DFT results

Calculations on the etch step (*N)2(*NH)Sn(NH2) + HCl(g) → (*N)2(*NH)SnCl + NH3(g) (HCl replacing NH2; Sn in place of the reacting Si atom) on β-Si3N4(0001) (NH2: 6.0 nm⁻², NH: 6.0 nm⁻²) (cell area 1.50 nm²) with HSE06-D3(BJ)//r2SCAN+rVV10 yield a theoretical gap of the thin slab with its surface states (before the step) of 4.05 eV, a highest occupied level of the slab (before the step, relative to vacuum) of -4.85 eV, a lowest unoccupied level of the slab (before the step, relative to vacuum) of -0.80 eV, a theoretical gap of the thin slab with its surface states (after the step, with any gaseous product gone) of 4.11 eV, a highest occupied level of the slab (after the step, with any gaseous product gone, relative to vacuum) of -5.20 eV and a lowest unoccupied level of the slab (after the step, with any gaseous product gone, relative to vacuum) of -1.09 eV.

With HSE06-D3(BJ)//r2SCAN+rVV10, we obtain for the reaction GeH3SiH3(g) + H* → SiH3* + GeH4(g) (exchange with a surface group; the two bonds swap partners) at a surface Ge atom next to Ge on H/Si(001)-(2×1) surface (cell area 2.36 nm²) (remark: its k-points omit Γ, so the gap may be too wide) a theoretical gap of the thin slab with its surface states (before the step) of 2.42 eV, a highest occupied level of the slab (before the step, relative to vacuum) of -5.62 eV, a lowest unoccupied level of the slab (before the step, relative to vacuum) of -3.20 eV, a theoretical gap of the thin slab with its surface states (at the transition state) of 1.98 eV, a theoretical gap of the thin slab with its surface states (after the step, with any gaseous product gone) of 2.42 eV and a highest occupied level of the slab (after the step, with any gaseous product gone, relative to vacuum) of -5.61 eV.